Calculated properties

According to r²SCAN, Nb3VCN3 (No. 156) has a phonon-limited in-plane resistivity ρab at 300 K of 24.46 μΩ cm, a ρc (phonon-limited, 300 K) of 79.56 μΩ cm, a λep of 0.311 and an electron MFP at 300 K of 5.942 nm.
At the r²SCAN level, Ga3RhY3Si2 (No. 189) shows a phonon-limited in-plane resistivity ρab at 300 K of 38.92 μΩ cm, a ρc (phonon-limited, 300 K) of 30.99 μΩ cm, a λep of 0.257 and an electron MFP at 300 K of 10.28 nm.
At the r²SCAN level, AlCu3S4 (No. 121) shows a phonon-limited in-plane resistivity ρab at 300 K of 38.78 μΩ cm, a ρc (phonon-limited, 300 K) of 39.03 μΩ cm, a λep of 0.428 and an electron MFP at 300 K of 4.981 nm.
At the r²SCAN level, Ag5Cd (No. 123) shows a phonon-limited in-plane resistivity ρab at 300 K of 2.980 μΩ cm, a ρc (phonon-limited, 300 K) of 2.974 μΩ cm, a λep of 0.193 and an electron MFP at 300 K of 33.01 nm.